Computed values

* Li3Hf5Co3Ni2Ge5 in C2: HSE06 theoretical least direct gap 1.50 eV
* Ba3PCl3 in Pm-3m: r²SCAN+rVV10 theoretical least direct gap 1.16 eV
* CaHgO2 in R-3m: r²SCAN0 theoretical least direct gap 5.25 eV, density 6.63 g/cm³, energy above competing phases -110 meV/atom
* Al2Sn3F12 in P-3m1: r2SCAN theoretical least direct gap 4.47 eV